Computed values

We ran TASK on near-interface N_O in an a-HfO2/a-SiO2 stack (d = 0.7 Å from interface 1 into a-HfO2, first shell 1 Hf / 1 Si) (remark: one site in one model; a metastable level in HSE06; the glass itself may hold the carrier; the same calculation in HSE06 missed its lab check) and found that its E(+1/0) − EV, with EV of amorphous HfO2 is 0.90 eV and its E(0/-1) − EV, with EV of amorphous HfO2 is 0.89 eV.

We ran rev-vdW-DF2 on the reaction AlH2* → AlH* + H* on Al/Cu-terminated θ-CuAl2(101) (remark: this method missed its lab check) and found that its forward barrier Ea,fwd, referenced to the adsorbed reactant is 0.32 eV.

When the gas-phase protolysis Hf(OH)I3 + H2O → Hf(OH)2I2 + HI is calculated with ωB97X-D3(BJ), the activation entropy at 298 K and 1 bar relative to the separated reactants on the singlet surface is -135.3 J/(mol K) and the vibrational zero-point component of Δ‡H on the singlet PES referenced to the separated reactants is -9.2 kJ/mol.

We ran DFT-r2SCAN on an O atom (bonded to 1 In and 3 Zn; 3.41 Å from the defect) at an O vacancy holding one H (charge +1; as H on metal; the missing O was bonded to 2 In and 1 Zn; nearest metals Zn at 1.8 Å, In at 2.0 Å, In at 2.3 Å, In at 3.2 Å and Zn at 3.5 Å) in amorphous In-Zn oxide (In:Zn = 1:2) (remark: such values missed their lab check; a learned potential made the glass) and found that its ¹⁷O QCC (C_Q) is 2.24 MHz and its asymmetry parameter η of the electric field gradient tensor is 0.62.

We ran r2SCAN ΔSCF on r2SCAN+rVV10 geometries on an As atom (in AsH; bonded to H, and to N and Si of the surface) of reacted AsH3 (split into AsH (on N and Si), H (on Si) and H (on N)) on pristine β-Si3N4(0001) (areal coverage of 0.67 per square nanometer) (remark: its lab check passed, but had no case like this; the surface is metastable, as it has a lower form; its calibration, in a metal, may not carry over; other products may be lower) and found that its As 3d5/2 binding energy (referenced to the vacuum level of the adsorbate-free surface, calibrated to one measured line) is 47.70 eV.

When O interstitial near the amorphous ZrO2/amorphous Al2O3 interface (0.2 Å into amorphous Al2O3 from interface 2, bonded to 1 Al + 1 O + 2 Zr at charge 0 and to 2 Al + 1 Zr at charge -2) is calculated with DFT-HSE06 (remark: one site in one model; this method missed its lab check), the 17O isotropic hyperfine interaction at the main spin-bearing atom, charge state -1 is -77.6 MHz.

We ran DD-PBE0 on HSE06 geometries on substitutional Pt neighboring substitutional Sn in diamond cubic Si (Fd-3m, no. 227) (charge -1, spin 1/2, about C1 symmetry, nucleus: Sn with 3 Si at 2.55 to 2.56 Å and 1 Pt at 2.56 Å, part of the defect, 2.56 Å from the atom with the most spin) (remark: sensitive to the k-mesh) and found that its Voronoi atomic spin population ρ is 0.010 electrons.

When the [0-11] step (for a miscut toward (100)) on the (211) surface of W (Im-3m, no. 229) (obtained from the unreconstructed stepped (833) surface with single-layer steps and 10.0 Å terraces) is calculated with r2SCAN+rVV10 on rescaled PBEsol geometries (remark: such dipoles came out smaller than the few measured ones), the step-induced dipole moment μ per edge repeat (μ > 0 lowers the work function) is 0.225 D.